- La4Ag3Sn (I4/mmm), (100) surface, 13.5 Å film: HSE06 electronic DOS in a window of about ±0.2 eV centered on the Fermi energy 0.787 states/eV per atom
- Ge2 Pt1 Ti6 (P-62m, hexagonal): r2SCAN+SOC electronic DOS in a window of about ±0.2 eV centered on the Fermi energy 0.866 states/eV per atom
- Sc4GaC2Sb (P-6m2), (11-20) surface, 8.3 Å film: vdW-DF3-opt2 electronic DOS in a window of about ±0.2 eV centered on the Fermi energy 0.415 states/eV per atom
- orthorhombic nickel monogermanide(110) surface (Pnma, orthorhombic), 4.3 Å thick: optB86b-vdW electronic DOS in a window of about ±0.2 eV centered on the Fermi energy 0.713 states/eV per atom
- Ir2 Mg6 Rh1(10-10) surface (P-3m1, trigonal), 7.8 Å thick: r2SCAN electronic DOS in a window of about ±0.2 eV centered on the Fermi energy 0.356 states/eV per atom
- Cr2Co (I4/mmm), (101) surface, 9.4 Å film: HSE06 electronic DOS in a window of about ±0.2 eV centered on the Fermi energy 0.576 states/eV per atom
- BaNi2Ga2 (I4/mmm), (100) surface, 6.2 Å film: HSEsol electronic DOS in a window of about ±0.2 eV centered on the Fermi energy 0.551 states/eV per atom
- PdAg4Zn5 (P4/mmm): HSE12s electronic DOS in a window of about ±0.2 eV centered on the Fermi energy 0.237 states/eV per atom
- Nb2 Se4 V1(010) surface (C2/m, monoclinic), 8.6 Å thick: PBEsol (remark: not the ground state) electronic DOS in a window of about ±0.2 eV centered on the Fermi energy 0.593 states/eV per atom, spin polarization P close to the Fermi level 42.94 %, largest atomic spin magnetic moment 1.899 μ_B
- Cu3Si, (0001) film, about 8 Å thick, with Au for the outermost Cu: r2SCAN electronic DOS in a window of about ±0.2 eV centered on the Fermi energy 0.323 states/eV per atom
- AuCu4 (Immm): r2SCAN+D4 electronic DOS in a window of about ±0.2 eV centered on the Fermi energy 0.280 states/eV per atom
- Hf1 Mg1 Zn2(110) surface (Fm-3m, cubic), 4.6 Å thick: r2SCAN+SOC electronic DOS in a window of about ±0.2 eV centered on the Fermi energy 0.801 states/eV per atom
- Ga2 Pd1 Sc4 Zn1(11-20) surface (R-3m, rhombohedral), 11.7 Å thick: PBEsol electronic DOS in a window of about ±0.2 eV centered on the Fermi energy 0.719 states/eV per atom
- Cu2 La1 Ni1(11-20) surface (R3m, rhombohedral), 6.2 Å thick: r2SCAN electronic DOS in a window of about ±0.2 eV centered on the Fermi energy 0.522 states/eV per atom
- zircon-type LuCrO4(110) surface, 7.4 Å thick: HSE06 (remark: doubtful: the run may have ended in a false, metastable or unconverged electronic or spin state) electronic DOS in a window of about ±0.2 eV centered on the Fermi energy 0.273 states/eV per atom
- Sc1 Se4 Te1 (C2/m, monoclinic), freestanding sheet, 1-layer-thick film: mBEEF electronic DOS in a window of about ±0.2 eV centered on the Fermi energy 0.511 states/eV per atom
- Mo1 Rh1 Zr2 (Fm-3m, cubic): r2SCAN electronic DOS in a window of about ±0.2 eV centered on the Fermi energy 0.756 states/eV per atom, mean Fermi velocity ⟨v_F⟩ 4.132 10⁵ m/s
- Fe5 Ir1(101) surface (P4/mmm, tetragonal), 8.0 Å thick: r2SCAN electronic DOS in a window of about ±0.2 eV centered on the Fermi energy 0.631 states/eV per atom, spin polarization P close to the Fermi level -44.67 %, largest atomic spin magnetic moment 3.306 μ_B
- Sn1 Ti1 Zr1 (I4/mmm, tetragonal): r2SCAN electronic DOS in a window of about ±0.2 eV centered on the Fermi energy 0.583 states/eV per atom, spin polarization P close to the Fermi level -14.66 %
- ZrNb2MoN4 (P3m1), (11-20) surface, 4.5 Å film: LDA electronic DOS in a window of about ±0.2 eV centered on the Fermi energy 0.714 states/eV per atom
- Ta5 W4(110) surface (I4/mmm, tetragonal), 20.5 Å thick: HISS electronic DOS in a window of about ±0.2 eV centered on the Fermi energy 0.645 states/eV per atom
- Cr4 Mo2 V3(10-10) surface (P-3m1, trigonal), 14.4 Å thick: HSE06 electronic DOS in a window of about ±0.2 eV centered on the Fermi energy 0.508 states/eV per atom
- SrHfIr2Al (I-4m2), (100) surface, 12.7 Å film: HLE17 electronic DOS in a window of about ±0.2 eV centered on the Fermi energy 0.540 states/eV per atom
- La1 Sb6 Y5(010) surface (C2/m, monoclinic), 19.6 Å thick: PBEsol electronic DOS in a window of about ±0.2 eV centered on the Fermi energy 0.248 states/eV per atom
- Au2 Ga4 Sr3(010) surface (C2/m, monoclinic), 6.7 Å thick: PBEsol electronic DOS in a window of about ±0.2 eV centered on the Fermi energy 0.750 states/eV per atom
- Ca2 Mg6 Y1(11-20) surface (P6/mmm, hexagonal), 13.6 Å thick: optPBE-vdW (remark: doubtful) electronic DOS in a window of about ±0.2 eV centered on the Fermi energy 1.103 states/eV per atom
- C1 Sb2 Sc2 Y2 (I4/mmm, tetragonal): r2SCAN+rVV10+SOC electronic DOS in a window of about ±0.2 eV centered on the Fermi energy 0.892 states/eV per atom
- In1 Rh4 Sn6(001) surface (I-42m, tetragonal), 14.5 Å thick: HSE06 (remark: doubtful) electronic DOS in a window of about ±0.2 eV centered on the Fermi energy 0.284 states/eV per atom
- Al1 Mo1 Ti2, film with its surfaces parallel to the (110) planes, thickness ≈ 14 Å, Nb substituted for the outermost Ti: LDA+SOC electronic DOS in a window of about ±0.2 eV centered on the Fermi energy 0.813 states/eV per atom
- Au1 Cr1 Te2(10-10) surface (R-3m, rhombohedral), 6.8 Å thick: HSE06 electronic DOS in a window of about ±0.2 eV centered on the Fermi energy 0.210 states/eV per atom, spin polarization P close to the Fermi level 56.68 %, largest atomic spin magnetic moment 3.800 μ_B
- Al2 Fe1 Rh3 (P4/mmm, tetragonal): HSE06 electronic DOS in a window of about ±0.2 eV centered on the Fermi energy 0.262 states/eV per atom, spin polarization P close to the Fermi level -36.27 %, largest atomic spin magnetic moment 3.711 μ_B
- Ag1 Cr1 Se3 Sn1(010) surface (Cmcm, orthorhombic), 14.4 Å thick: vdW-DF2 electronic DOS in a window of about ±0.2 eV centered on the Fermi energy 0.172 states/eV per atom, spin polarization P close to the Fermi level 91.44 %, largest atomic spin magnetic moment 2.900 μ_B